Relaxed structures from a DFT study of an O vacancy near the interface of ZrO2/SiO2 on Si(001)

They can include metastable forms and reference structures, such as a clean host or a free molecule. Learned potentials proposed many of the starting structures, and made any amorphous part.

A periodic cell (H4O129Si122Zr33, charge +2), relaxed in r2SCAN:
288
Lattice="10.8885 0 0 0 10.8885 0 1.0815 -0.3679 38.1182" pbc="T T T"
O 2.857 2.752 0.199
Si 4.038 3.874 0.267
Si 2.001 7.04 0.336
O 8.311 8.134 0.263
Si 9.446 9.295 0.251
Si 1.589 1.752 0.404
Si 4.103 9.39 0.397
Si 7.53 1.832 0.549
Si 7.196 6.981 0.502
Si 9.204 3.61 0.597
Si 0.247 8.161 1.542
Si 2.831 0.061 1.614
Si 8.477 0.047 1.732
Si 5.684 2.798 1.664
Si 3.028 5.477 1.731
Si 8.32 5.396 1.816
Si 5.628 8.213 1.76
Si 0.101 2.779 1.871
Si 4.276 1.39 2.968
Si 9.792 6.814 2.995
Si 1.53 9.544 2.993
Si 7.033 9.59 3.048
Si 1.567 4.169 3.071
Si 4.336 6.821 3.131
Si 9.782 1.312 3.205
Si 6.931 4.118 3.167
Si 5.631 0.046 4.404
Si 2.935 2.747 4.396
Si 2.909 8.207 4.409
Si 8.406 8.181 4.388
Si 0.258 -0.042 4.508
Si 8.35 2.724 4.471
Si 0.215 5.502 4.458
Si 5.641 5.48 4.55
Si 1.606 1.382 5.799
Si 6.982 1.375 5.801
Si 4.255 4.092 5.816
Si 9.737 4.107 5.792
Si 7.056 6.848 5.813
Si 1.569 6.855 5.796
Si 9.738 9.51 5.809
Si 4.287 9.559 5.775
Si 8.363 0.006 7.146
Si 2.951 0.029 7.189
Si 0.216 2.739 7.163
Si 5.638 2.741 7.173
Si 2.911 5.48 7.165
Si 8.391 5.463 7.193
Si 0.205 8.17 7.194
Si 5.662 8.203 7.165
Si 4.313 1.389 8.549
Si 9.717 1.372 8.501
Si 1.563 4.123 8.518
Si 7.001 4.094 8.525
Si 4.298 6.819 8.515
Si 1.571 9.539 8.522
Si 7.027 9.554 8.53
Si 9.742 6.819 8.561
Si 5.693 0.033 9.909
Si 11.056 -0.012 9.87
Si 8.348 2.715 9.897
Si 2.954 2.792 9.881
Si 5.649 5.456 9.905
Si 11.097 5.452 9.923
Si 2.951 8.189 9.896
Si 8.365 8.183 9.922
Si 1.562 1.385 11.111
Si 9.685 4.095 11.233
Si 1.585 6.829 11.25
Si 4.357 9.538 11.231
Si 7.025 1.365 11.325
Si 4.318 4.111 11.311
Si 6.99 6.822 11.264
Si 9.704 9.545 11.302
Si 2.967 0.091 12.459
Si 11.063 2.662 12.492
Si 8.338 5.462 12.641
Si 11.107 8.177 12.627
Si 8.326 -0.035 12.747
Si 5.678 2.736 12.714
Si 2.963 5.522 12.653
Si 5.682 8.189 12.688
Si 1.529 4.054 13.758
Si 1.669 9.604 13.785
Si 4.28 1.316 13.981
Si 9.784 1.325 13.97
Si 9.736 6.819 13.981
Si 7.011 4.12 14.087
Si 4.248 6.927 14.089
Si 7.001 9.489 14.206
Si 2.622 2.531 15.132
Si 10.946 5.192 15.145
Si 0.557 0.18 15.228
Si 8.73 2.959 15.271
Si 3.274 8.778 15.286
Si 5.098 10.414 15.306
Si 5.839 5.77 15.387
Si 8.249 7.851 15.529
O 1.561 1.396 15.634
O 9.85 4.083 15.707
O 7.06 6.771 15.786
H 0.855 5.822 16.216
O 3.052 3.343 16.456
O 8.189 2.176 16.584
O 11.202 10.233 16.605
H 5.385 -0.039 16.701
O 2.479 8.639 16.728
O 5.089 5.439 16.78
O 8.916 8.107 16.996
Si 1.283 9.355 17.604
O 6.49 3.592 17.875
Si 2.586 3.389 18.021
O 10.027 5.919 18.007
Si 7.857 2.741 18.083
O 1.066 3.995 18.104
Si 5.316 4.663 18.188
Si 9.781 7.504 18.259
O 11.223 8.239 18.27
O 9.233 3.489 18.536
O 2.66 1.895 18.598
O 3.833 4.206 18.684
Si 10.505 4.515 18.702
O 1.98 10.266 18.726
O 7.412 1.559 19.054
O 5.951 5.584 19.345
Si 2.074 0.761 19.583
O 8.989 7.748 19.665
O 0.574 1.26 19.952
O 6.64 10.116 20.033
Si 7.525 0.573 20.328
O 10.747 4.783 20.258
O 9.124 0.278 20.462
O 2.965 0.573 20.904
Si 6.399 5.218 20.87
Si 10.384 1.033 21.117
O 7.849 4.564 21.103
Si 9.206 8.024 21.265
Zr 5.972 8.841 21.388
O 5.314 4.166 21.494
O 6.383 6.689 21.563
O 10.413 8.968 21.561
O 7.09 1.22 21.73
O 3.276 5.755 21.735
O 10.031 2.426 21.929
Zr 9.737 4.482 21.891
O 4.124 8.238 21.943
O 9.338 6.624 22.122
O 7.876 8.628 22.083
O 2.889 3.137 22.208
O 1.537 7.653 22.243
Si 3.921 4.365 22.26
O 11.019 0.28 22.407
Si 3.016 7.173 22.457
O 5.32 10.339 22.657
Zr 3.195 1.026 22.839
O 11.324 4.822 23.21
Zr 0.68 9.215 23.186
Zr 7.601 6.667 23.407
O 2.566 9.956 23.365
Zr 6.595 0.864 23.639
O 4.915 1.982 23.705
O 1.625 1.802 23.813
O 3.875 4.594 23.914
O 6.487 5.037 23.91
O 8.878 4.881 23.996
Zr 10.44 1.534 24.051
O 8.424 2.008 24.088
O 3.348 7.2 24.126
O 5.89 7.646 24.108
Zr 1.875 3.824 24.23
Zr 4.424 9.21 24.234
Zr 10.441 6.018 24.84
O 11.476 7.829 24.775
O 10.646 10.6 24.838
O 8.748 7.467 24.875
O 6.251 10.144 24.977
Zr 7.534 3.632 25.132
Zr 5.043 5.946 25.077
O 3.729 0.316 25.177
O 11.001 3.097 25.332
O 1.397 5.463 25.576
O 6.608 1.674 25.665
Zr 4.561 2.212 25.866
O 2.727 3.027 25.998
O 5.611 4.024 26.029
Zr 2.149 7.305 26.135
O 3.733 8.748 26.148
O 6.717 6.274 26.43
O 3.777 6.014 26.634
O 8.604 9.759 26.642
O 9.784 5.99 26.717
Zr 6.8 -0.239 26.875
Zr 8.309 7.586 26.895
Zr 10.523 10.412 26.909
O 1.481 0.788 27.004
O 8.013 3.744 27.042
O 1.293 9.118 27.012
Zr 3.041 10.461 27.031
O 9.935 1.464 27.13
Zr 0.941 2.739 27.235
O 4.733 0.852 27.483
O 6.484 8.815 27.712
Zr 6.516 4.903 28.011
O 1.9 6.851 28.202
O 9.988 7.938 28.164
O 7.284 1.115 28.337
O 10.405 3.913 28.327
Zr 8.905 2.469 28.549
O 4.931 3.62 28.544
O 2.25 3.744 28.475
Zr 3.368 5.447 28.626
O 8.02 6.194 28.683
Zr 9.953 5.846 28.908
O 5.219 6.367 28.996
O 2.8 9.674 29.022
O 10.624 10.335 29.024
Zr 0.846 8.509 29.131
Zr 5.626 1.868 29.374
O 0.859 1.874 29.554
O 7.327 3.475 29.573
Zr 5.779 8.3 29.552
O 5.414 10.473 29.852
O 3.723 1.511 30.05
O 11.068 6.93 30.292
Zr 2.307 2.952 30.39
O 9.236 1.837 30.464
O 2.955 5.089 30.541
O 7.384 8.203 30.583
Zr 3.603 10.357 30.681
Zr 10.871 0.466 30.769
O 9.582 4.687 30.905
O 4.398 8.445 31.092
O 0.92 9.339 31.068
O 5.893 2.461 31.432
Zr 8.007 3.28 31.585
O 1.944 0.888 31.801
O 1.065 3.833 31.892
Si 10.628 4.81 32.187
Si 7.684 8.408 32.155
O 3.534 3.321 32.254
O 7.061 4.953 32.262
Zr 11.133 7.816 32.288
O 9.135 7.821 32.447
O 9.885 0.051 32.495
O 2.341 7.16 32.459
O 7.448 9.961 32.528
Zr 2.623 5.137 32.634
Si 4.872 2.547 32.686
O 7.872 1.741 32.859
O 3.156 9.832 32.907
O 6.471 7.594 32.974
Si 8.414 0.25 33.121
O 4.278 1.082 33.101
Zr 4.014 7.967 33.147
Si 2.741 0.485 33.176
O 4.71 5.917 33.198
O 9.801 3.739 33.26
Si 6.367 5.94 33.293
O 5.452 3.295 34.026
O 11.203 8.623 34.134
O 1.929 0.803 34.508
O 2.225 5.232 34.59
O 7.171 5.823 34.717
O 8.264 0.072 34.752
Si 9.99 3.493 34.886
O 3.33 7.604 35.018
O 11.499 2.907 35.286
O 8.802 2.546 35.433
O 3.484 2.572 35.542
Si 5.116 2.8 35.545
O 9.64 4.938 35.538
O 9.207 7.487 35.483
Si 1.947 1.987 35.614
Si 2.342 6.458 35.63
Si 10.712 8.136 35.57
Si 7.828 1.277 35.724
O 6.208 1.589 35.743
Si 8.463 6.06 35.672
O 11.765 7.011 36.074
O 5.435 3.818 36.801
O 10.746 9.268 36.789
O 1.861 1.293 37.095
O 2.853 5.86 37.075
O 8.177 0.818 37.24
O 7.835 6 37.187
H 5.838 9.593 37.311
H 10.803 3.686 37.409
O 4.107 7.878 38.064

A periodic cell (H4O129Si122Zr33, charge +2), relaxed in r2SCAN:
288
Lattice="10.8885 0 0 0 10.8885 0 1.0815 -0.3679 38.1182" pbc="T T T"
O 2.854 2.699 0.085
O 8.299 8.087 0.168
Si 4.015 3.839 0.307
Si 9.407 9.277 0.311
Si 1.587 1.719 0.429
Si 1.946 7.013 0.358
Si 4.056 9.329 0.382
Si 7.205 6.933 0.523
Si 7.51 1.808 0.558
Si 9.173 3.584 0.604
Si 0.215 8.142 1.545
Si 2.81 0.014 1.598
Si 8.435 0.022 1.737
Si 5.661 2.763 1.65
Si 2.989 5.447 1.714
Si 5.603 8.167 1.721
Si 8.307 5.368 1.833
Si 0.091 2.758 1.85
Si 4.252 1.354 2.968
Si 9.773 6.79 3.019
Si 1.511 9.518 3.003
Si 6.99 9.554 3.049
Si 1.538 4.145 3.083
Si 4.315 6.788 3.122
Si 9.764 1.292 3.197
Si 6.908 4.083 3.171
Si 5.603 0.014 4.394
Si 2.914 2.722 4.376
Si 2.895 8.178 4.391
Si 8.379 8.161 4.376
Si 8.334 2.696 4.455
Si 0.202 5.484 4.458
Si 5.621 5.455 4.535
Si 0.237 10.83 4.496
Si 6.964 1.349 5.792
Si 1.59 1.363 5.796
Si 4.234 4.067 5.809
Si 9.717 4.085 5.79
Si 1.557 6.838 5.798
Si 7.036 6.826 5.811
Si 4.264 9.532 5.776
Si 9.715 9.492 5.803
Si 8.348 -0.01 7.129
Si 0.202 2.723 7.145
Si 5.623 2.721 7.15
Si 2.899 5.462 7.149
Si 2.934 0.011 7.173
Si 8.376 5.446 7.176
Si 5.647 8.184 7.15
Si 11.078 8.155 7.174
Si 4.301 1.373 8.539
Si 9.705 1.356 8.491
Si 1.55 4.109 8.51
Si 6.986 4.076 8.513
Si 4.283 6.801 8.508
Si 1.555 9.523 8.515
Si 7.015 9.539 8.521
Si 9.73 6.804 8.553
Si 11.045 -0.023 9.849
Si 5.684 0.022 9.888
Si 8.339 2.706 9.87
Si 2.946 2.78 9.857
Si 5.64 5.442 9.881
Si 11.088 5.442 9.903
Si 2.94 8.176 9.873
Si 8.358 8.175 9.9
Si 1.552 1.377 11.097
Si 9.677 4.083 11.219
Si 1.577 6.82 11.241
Si 6.982 6.812 11.246
Si 4.344 9.532 11.218
Si 7.021 1.358 11.309
Si 4.311 4.102 11.295
Si 9.698 9.537 11.291
Si 2.96 0.084 12.426
Si 11.055 2.657 12.461
Si 2.96 5.514 12.629
Si 8.336 5.462 12.603
Si 11.105 8.178 12.605
Si 8.326 -0.034 12.725
Si 5.676 2.73 12.683
Si 5.676 8.181 12.655
Si 1.526 4.041 13.74
Si 1.664 9.611 13.78
Si 4.277 1.31 13.954
Si 9.782 1.33 13.966
Si 9.731 6.819 13.962
Si 7.014 4.12 14.062
Si 4.252 6.916 14.074
Si 6.998 9.486 14.181
Si 2.63 2.52 15.092
Si 10.939 5.188 15.101
Si 0.564 0.198 15.199
Si 8.735 2.98 15.23
Si 3.279 8.77 15.246
Si 5.858 5.774 15.338
Si 5.09 10.401 15.269
Si 8.24 7.855 15.489
O 1.574 1.402 15.664
O 9.849 4.095 15.739
O 7.064 6.771 15.812
H 0.842 5.818 16.184
O 3.083 3.339 16.432
O 8.19 2.219 16.582
O 11.207 10.264 16.611
H 5.359 -0.054 16.672
O 2.493 8.644 16.723
O 5.127 5.42 16.762
O 8.907 8.116 16.992
Si 1.295 9.367 17.559
Si 2.62 3.402 17.972
O 6.508 3.598 17.997
O 10.042 5.942 18.039
Si 7.889 2.76 18.066
O 1.095 3.996 18.113
Si 5.324 4.683 18.165
Si 9.793 7.535 18.22
O 11.228 8.274 18.284
O 2.703 1.92 18.604
O 9.256 3.501 18.584
O 3.843 4.227 18.684
Si 10.534 4.525 18.657
O 1.989 10.261 18.73
O 7.496 1.56 19.062
O 5.929 5.627 19.354
Si 2.09 0.77 19.526
O 9.021 7.766 19.679
O 0.595 1.287 19.932
O 6.67 10.142 20.059
O 10.78 4.787 20.245
Si 7.567 0.598 20.328
O 9.151 0.263 20.535
Si 6.388 5.233 20.849
O 2.961 0.595 20.894
Si 10.431 1.045 21.099
O 7.849 4.617 21.156
Si 9.219 8.03 21.261
Zr 5.992 8.839 21.345
O 5.323 4.173 21.506
O 6.351 6.689 21.593
O 10.386 9 21.646
O 7.113 1.24 21.743
Zr 9.766 4.509 21.829
O 3.283 5.783 21.761
O 10.058 2.431 21.939
O 4.15 8.27 22.042
O 7.864 8.604 22.085
O 2.887 3.164 22.221
O 9.371 6.637 22.152
Si 3.93 4.383 22.254
O 1.555 7.691 22.266
O 11.117 0.32 22.394
Si 3.027 7.195 22.485
O 5.37 10.335 22.668
Zr 3.19 1.046 22.787
O 11.321 4.82 23.24
Zr 0.701 9.252 23.195
Zr 7.604 6.649 23.381
O 2.598 9.996 23.405
Zr 6.619 0.875 23.627
O 4.931 1.978 23.721
O 1.656 1.835 23.846
O 3.893 4.6 23.921
O 6.493 5.023 23.939
Zr 10.469 1.594 23.988
O 8.883 4.897 24.045
O 8.439 2.052 24.104
Zr 1.896 3.847 24.237
O 3.34 7.201 24.165
O 5.901 7.625 24.161
Zr 4.463 9.216 24.227
O 10.633 -0.215 24.843
Zr 10.441 6.042 24.843
O 11.478 7.86 24.795
O 8.732 7.47 24.886
O 6.282 10.153 25.007
Zr 7.564 3.655 25.134
Zr 5.043 5.949 25.084
O 3.769 0.329 25.243
O 11.012 3.099 25.366
O 1.398 5.485 25.597
O 6.642 1.688 25.698
Zr 4.589 2.21 25.857
O 2.758 3.045 26.022
O 5.644 4.036 26.069
Zr 2.147 7.329 26.126
O 3.73 8.758 26.162
O 6.713 6.287 26.461
O 3.781 6.029 26.665
O 9.796 6.036 26.746
O 8.651 9.774 26.662
Zr 6.85 -0.215 26.89
Zr 8.321 7.594 26.889
Zr 10.554 10.475 26.887
O 1.505 0.814 27.001
O 1.282 9.145 27.029
Zr 3.07 10.471 27.039
O 8.037 3.744 27.109
O 9.964 1.524 27.245
Zr 0.982 2.768 27.234
O 4.808 0.845 27.518
O 6.522 8.842 27.754
Zr 6.477 4.936 28.001
O 1.876 6.884 28.241
O 9.979 7.958 28.234
O 7.395 1.096 28.432
O 10.448 3.991 28.403
Zr 8.933 2.614 28.545
O 2.278 3.815 28.469
O 4.95 3.586 28.564
Zr 3.351 5.522 28.645
O 8.009 6.172 28.695
Zr 9.941 5.935 28.987
O 5.221 6.377 28.998
O 2.817 9.679 29.03
Zr 0.855 8.543 29.136
O 10.643 10.383 29.053
Zr 5.642 1.825 29.35
O 0.959 1.892 29.512
Zr 5.778 8.309 29.58
O 7.299 3.383 29.65
O 5.439 10.442 29.917
O 3.737 1.45 30.028
Zr 2.441 2.959 30.328
O 11.043 7.051 30.407
O 3.098 5.046 30.585
O 7.332 8.076 30.653
Zr 3.606 10.325 30.714
Zr 11.002 0.485 30.761
O 9.7 2.372 30.808
O 9.409 4.823 30.912
O 4.328 8.403 31.098
O 1.03 9.459 31.065
O 5.694 2.58 31.431
Si 10.34 3.708 31.608
Zr 7.66 3.38 31.662
O 1.025 3.933 31.67
O 1.936 0.932 31.819
Si 7.62 8.337 32.221
O 9.777 -0.052 32.293
O 6.887 5.062 32.281
Zr 11.074 8.118 32.322
O 3.367 3.226 32.37
O 2.135 7.122 32.49
O 9.097 7.79 32.5
O 7.363 9.894 32.529
O 7.732 1.633 32.596
Zr 2.64 5.118 32.664
Si 4.761 2.522 32.757
O 3.052 9.817 32.905
Si 8.336 0.208 33.028
O 4.27 1.002 33.079
O 9.785 3.5 33.139
O 6.359 7.609 33.058
Si 2.706 0.486 33.206
O 4.58 5.911 33.25
Zr 3.861 7.972 33.193
Si 6.239 5.982 33.407
O 5.416 3.283 34.031
O 11.095 8.764 34.173
O 1.879 0.784 34.511
O 2.082 5.24 34.539
O 8.283 0.145 34.65
Si 9.966 3.461 34.817
O 7.08 5.811 34.767
O 3.192 7.579 34.991
O 11.467 2.883 35.207
O 8.711 2.594 35.33
O 9.616 4.975 35.257
O 9.111 7.514 35.422
O 3.45 2.557 35.463
Si 1.913 1.972 35.642
Si 5.088 2.78 35.594
Si 10.593 8.197 35.616
Si 7.812 1.285 35.712
O 6.184 1.556 35.681
Si 8.442 6.051 35.666
Si 2.203 6.431 35.655
O 11.622 7.002 35.971
O 5.419 3.804 36.799
O 10.692 9.29 36.815
O 1.834 1.282 37.087
O 2.726 5.844 37.058
O 8.214 0.826 37.183
O 7.922 5.886 37.178
H 5.779 9.534 37.281
H 10.68 3.652 37.369
O 4.064 7.819 37.987

A periodic cell (H4O129Si122Zr33, charge +1, net moment 1 μB), relaxed in r2SCAN:
288
Lattice="10.8885 0 0 0 10.8885 0 1.0815 -0.3679 38.1182" pbc="T T T"
O 2.857 2.68 0.117
O 8.309 8.076 0.223
Si 4.021 3.82 0.297
Si 9.421 9.262 0.334
Si 1.587 1.696 0.424
Si 1.942 6.997 0.353
Si 4.062 9.308 0.387
Si 7.531 1.797 0.543
Si 7.225 6.905 0.541
Si 9.191 3.575 0.609
Si 2.817 -0.003 1.602
Si 5.674 2.745 1.639
Si 0.227 8.127 1.563
Si 8.441 0.014 1.744
Si 2.995 5.432 1.707
Si 5.61 8.144 1.724
Si 0.1 2.737 1.856
Si 8.325 5.347 1.855
Si 4.265 1.339 2.965
Si 9.787 6.775 3.034
Si 1.521 9.504 3.015
Si 6.996 9.539 3.05
Si 1.549 4.129 3.082
Si 4.318 6.77 3.123
Si 9.769 1.279 3.207
Si 6.914 4.06 3.176
Si 5.611 -0.002 4.397
Si 2.925 2.707 4.376
Si 8.386 8.149 4.382
Si 2.905 8.162 4.4
Si 8.34 2.68 4.467
Si 5.627 5.438 4.536
Si 0.216 5.465 4.466
Si 0.245 10.817 4.504
Si 6.97 1.333 5.801
Si 1.599 1.352 5.8
Si 4.241 4.053 5.814
Si 9.725 4.072 5.798
Si 1.566 6.822 5.807
Si 7.041 6.812 5.813
Si 4.272 9.519 5.783
Si 9.722 9.479 5.81
Si 8.355 -0.024 7.138
Si 2.942 0 7.179
Si 0.211 2.711 7.152
Si 5.63 2.709 7.156
Si 2.908 5.448 7.157
Si 8.383 5.436 7.181
Si 11.085 8.142 7.181
Si 5.655 8.171 7.157
Si 9.712 1.345 8.499
Si 4.307 1.364 8.547
Si 1.557 4.098 8.519
Si 6.993 4.066 8.519
Si 4.291 6.791 8.515
Si 1.561 9.513 8.521
Si 7.021 9.527 8.531
Si 9.736 6.793 8.56
Si 5.691 0.015 9.895
Si 11.053 -0.032 9.857
Si 8.348 2.697 9.877
Si 2.952 2.77 9.868
Si 5.648 5.433 9.888
Si 11.094 5.432 9.913
Si 2.947 8.167 9.879
Si 8.366 8.164 9.911
Si 1.557 1.368 11.109
Si 9.682 4.073 11.229
Si 1.583 6.813 11.247
Si 4.348 9.527 11.225
Si 7.028 1.351 11.316
Si 4.318 4.096 11.305
Si 6.987 6.801 11.257
Si 9.706 9.529 11.3
Si 2.964 0.076 12.439
Si 11.062 2.65 12.474
Si 8.339 5.449 12.616
Si 2.967 5.511 12.637
Si 11.114 8.17 12.615
Si 8.335 -0.039 12.732
Si 5.684 2.725 12.694
Si 5.68 8.179 12.659
Si 1.535 4.037 13.749
Si 1.667 9.604 13.797
Si 4.284 1.306 13.962
Si 9.786 1.324 13.979
Si 9.736 6.81 13.966
Si 7.016 4.112 14.083
Si 4.255 6.923 14.079
Si 7.005 9.48 14.185
Si 2.639 2.519 15.105
Si 10.945 5.182 15.109
Si 0.568 0.194 15.216
Si 8.738 2.968 15.253
Si 5.856 5.78 15.344
Si 3.287 8.777 15.268
Si 5.102 10.4 15.276
Si 8.25 7.851 15.492
O 1.579 1.401 15.661
O 9.856 4.088 15.74
O 7.074 6.767 15.815
H 0.852 5.816 16.186
O 3.088 3.328 16.448
O 8.21 2.205 16.608
O 11.22 10.275 16.633
H 5.378 -0.053 16.677
O 5.096 5.454 16.755
O 2.513 8.675 16.75
O 8.927 8.124 16.982
Si 1.31 9.389 17.594
O 6.523 3.649 17.923
Si 2.624 3.402 17.992
O 10.054 5.954 18.029
Si 7.884 2.788 18.078
O 1.1 4.004 18.116
Si 5.325 4.709 18.155
Si 9.804 7.546 18.224
O 11.242 8.281 18.289
O 2.707 1.928 18.635
O 9.258 3.522 18.585
O 3.854 4.235 18.682
Si 10.541 4.541 18.669
O 1.99 10.283 18.769
O 7.433 1.64 19.104
O 5.939 5.65 19.331
Si 2.095 0.791 19.583
O 9.019 7.786 19.664
O 0.595 1.314 19.956
O 6.641 10.194 20.062
O 10.787 4.816 20.247
Si 7.54 0.647 20.352
O 9.133 0.32 20.491
Si 6.382 5.288 20.841
O 2.956 0.627 20.949
Si 10.402 1.085 21.103
O 7.843 4.673 21.146
Si 9.222 8.072 21.247
Zr 5.98 8.909 21.378
O 5.309 4.234 21.49
O 6.343 6.757 21.555
O 10.395 9.044 21.598
O 3.268 5.834 21.723
O 7.114 1.256 21.782
Zr 9.762 4.548 21.838
O 10.028 2.474 21.934
O 4.133 8.323 22.008
O 9.375 6.682 22.138
O 7.873 8.653 22.071
O 2.894 3.203 22.232
Si 3.917 4.442 22.245
O 1.548 7.751 22.232
O 11.049 0.352 22.407
Si 3.016 7.244 22.457
O 5.31 10.415 22.683
Zr 3.236 1.106 22.854
O 11.315 4.832 23.237
Zr 0.687 9.297 23.181
Zr 7.597 6.703 23.36
O 2.577 10.043 23.443
Zr 6.571 0.927 23.679
O 1.638 1.862 23.834
O 4.945 2.065 23.76
O 3.866 4.691 23.898
O 6.475 5.095 23.889
Zr 10.449 1.639 24.001
O 8.867 4.922 24.011
O 8.407 2.092 24.117
O 3.321 7.255 24.137
O 5.886 7.683 24.121
Zr 1.909 3.865 24.25
Zr 4.439 9.265 24.235
O 10.614 -0.177 24.832
Zr 10.422 6.054 24.838
O 11.453 7.876 24.754
O 8.718 7.485 24.871
O 6.272 10.165 25.003
Zr 7.531 3.702 25.088
Zr 5.024 6.007 25.061
O 3.79 0.403 25.278
O 11.016 3.132 25.373
O 1.39 5.516 25.584
O 6.62 1.698 25.762
O 2.762 3.073 26.02
O 5.63 4.099 25.98
Zr 4.624 2.265 26.121
Zr 2.116 7.36 26.09
O 3.713 8.768 26.144
O 6.698 6.281 26.43
O 8.634 9.772 26.63
O 9.781 6.038 26.728
O 3.759 6.061 26.662
Zr 6.823 -0.239 26.9
Zr 8.295 7.602 26.882
Zr 10.517 10.503 26.871
O 1.495 0.837 26.997
O 1.239 9.162 26.987
Zr 3.04 10.468 27.029
O 8.021 3.747 27.066
O 9.955 1.556 27.218
Zr 0.987 2.788 27.251
O 4.844 0.66 27.578
O 6.523 8.797 27.759
Zr 6.436 4.891 27.942
O 5.05 3.232 28.229
O 1.795 6.908 28.209
O 9.914 7.974 28.205
O 10.442 4.006 28.396
O 7.443 1.032 28.456
Zr 8.912 2.633 28.517
O 2.332 3.828 28.468
Zr 3.25 5.601 28.651
O 7.966 6.141 28.66
Zr 9.901 5.954 28.987
O 5.2 6.277 28.974
O 2.797 9.647 28.984
O 10.601 10.415 29.02
Zr 11.683 8.578 29.115
Zr 5.679 1.677 29.401
O 0.979 1.911 29.481
O 7.256 3.366 29.626
Zr 5.776 8.24 29.587
O 3.734 1.401 30.034
O 5.444 10.365 29.968
Zr 2.462 2.958 30.361
O 10.972 7.115 30.364
O 3.177 5.024 30.572
Zr 11.005 0.517 30.73
O 7.331 8.027 30.656
Zr 3.559 10.255 30.701
O 9.695 2.383 30.781
O 9.381 4.822 30.886
O 4.258 8.296 31.016
O 1.046 9.511 30.994
O 5.681 2.567 31.425
Zr 7.66 3.362 31.638
Si 10.348 3.73 31.574
O 1.024 3.969 31.588
O 1.9 0.967 31.823
Si 7.637 8.297 32.225
O 9.802 -0.09 32.271
O 6.951 5.028 32.326
Zr 11.053 8.215 32.337
O 3.344 3.214 32.377
O 1.868 7.124 32.52
O 9.102 7.74 32.52
O 7.391 9.864 32.507
O 7.756 1.603 32.556
Si 4.732 2.501 32.749
Zr 2.7 5.19 32.688
O 2.995 9.788 32.809
Si 8.356 0.179 33.001
O 4.256 0.975 33.066
O 9.825 3.499 33.117
O 6.406 7.572 33.069
Zr 3.799 7.833 33.148
Si 2.696 0.443 33.176
O 4.669 5.833 33.343
Si 6.298 5.961 33.449
O 5.427 3.223 34.027
O 11.042 8.85 34.207
O 1.903 0.73 34.512
O 8.306 0.136 34.628
O 2.093 5.176 34.568
Si 10.001 3.446 34.789
O 7.138 5.78 34.808
O 3.18 7.54 34.995
O 11.48 2.833 35.209
O 8.734 2.589 35.303
O 9.672 4.953 35.272
O 3.47 2.503 35.485
O 9.125 7.505 35.471
Si 1.93 1.925 35.626
Si 5.104 2.741 35.583
Si 2.197 6.398 35.64
Si 10.603 8.207 35.621
Si 7.845 1.276 35.69
O 6.217 1.535 35.703
Si 8.497 6.024 35.685
O 11.626 7.003 35.954
O 5.421 3.771 36.797
O 10.706 9.276 36.853
O 1.841 1.254 37.09
O 2.696 5.83 37.074
O 8.266 0.821 37.164
O 7.984 5.837 37.206
H 5.789 9.52 37.294
H 10.71 3.652 37.383
O 4.068 7.801 38
